Calculated properties

crystal  case  theory  remark  on-site force constant of Cl along the softest direction [eV/Å²]  on-site force constant of Cl along the intermediate principal axis [eV/Å²]  on-site IFC of Cl (stiffest axis) [eV/Å²]
cubic boron nitride  N-site Cl (ClN), neutral charge state  DFT-PBEsol  from a small supercell, whose images affect the defect strongly  23.7  28.6  29.4